Computed values

Compound  Space group  System  Functional  Result
K2BeO2  #14  (010) slab, film thickness 8.6 Å  HSE  theoretical smallest direct gap 3.207 eV
CaNb2O6  C2/m  (010) surface, 7.6 Å film  SG4  theoretical smallest direct gap 3.737 eV
CaTlTeI  R3m  -  HSE  theoretical smallest direct gap 2.979 eV; hole mass (harmonic mean over directions) 0.452 m_e
CaSb2F12  #5  2D sheet, number of layers: 1  LDA  theoretical smallest direct gap 4.783 eV